Computed values

SiGe in C2/m, +1.5% biaxial strain in the (100) plane by DFT (PBEsol) => theoretical band gap 0.32 eV; vs expt.: Si0.5Ge0.5 (alloy, amorphous): optical gap = 1.43 eV (film, hydrogenated a-Si,Ge:H, about 50 at.% Ge, magnetron sputtered, Tauc plot)
B2 TiZn in Pm$\bar{3}$m, #221 by DFT (PBE) => bulk modulus 113 GPa
W2S3Se in P-3m1, P-3m1 order with 5% unlike pairs by PBE+D3(BJ) => energy relative to the P-3m1 order with 20% unlike pairs 0.179 meV/atom
WTe$_{2}$, freestanding sheet by RPBE => ionization energy 4.56 eV
Y2In3N5 in R-3m by AM05 => volume 13.2 Å³/atom
bcc Fe by DFT (PBE) => net magnetic moment 2.11 μB/atom; vs expt.: saturation moment per atom = 2.2 μB (bulk)
Ti2NbCo4Al5 in Pm, -0.75% biaxial strain in the (100) plane by rVV10 => density of states within about 0.4 eV of the Fermi level 0.786 states/eV per atom
Zn3AlPAs2 in P-6m2 by PET-OMAD-S (machine-learned potential) => volume 19.3 Å³/atom
MnPtP in P$\bar{6}$2m, #189 by DFT (PBE) => formation energy -0.36 eV/atom
W$_{2}$Se$_{3}$S, freestanding sheet, +2% equibiaxial in-plane strain by DFT (PBEsol) (remark: doubtful) => ionization energy 5.51 eV
zhangpeishanite (BaFCl) by DFT (PBEsol) => theoretical band gap 5.23 eV
zincblende HgTe by DFT (PBE) => shear modulus (Hill average) 13.06 GPa, Young's modulus (Hill average) 34.81 GPa, elastic constant C11 44.40 GPa, elastic constant C12 29.61 GPa, elastic constant C44 19.12 GPa, Poisson's ratio (Hill average) 0.332; vs expt.: shear modulus = 14.6 GPa (290 K, Hill average from single-crystal stiffnesses), Young's modulus = 39.4 GPa (290 K, Hill average from single-crystal stiffnesses), C11 = 54.8 GPa (zincblende, 290 K), C12 = 38.1 GPa (zincblende, 290 K), C44 = 21.23 GPa (single crystal, 298 K), Poisson's ratio = 0.35 (290 K, Hill average from single-crystal stiffnesses)
Li$_{3}$CuF$_{6}$ in Pna2$_{1}$, #33 by DFT (PBE) => theoretical band gap 1.18 eV
Ni2Si in P63/mmc, on the lattice of Ni2Ge by DFT (r2SCAN) => density of states within about 0.2 eV of the Fermi level 0.585 states/eV per atom, largest spin moment on one atom 0.000 μB
PtNiGeSi in Pmn2$_{1}$, #31, -1.5% strain applied along the [010] axis by MACE-MPA-0 (machine-learned potential) => energy relative to the unstrained cell 1.063 meV/atom, uniaxial stress, positive in tension -1.608 GPa
wurtzite BeO in P63mc, +1.5% uniaxial strain along [0001] by DFT (PBEsol) => static dielectric constant 7.2; vs expt.: unstrained BeO (P63mc): static permittivity = 6.7 (at 1 GHz)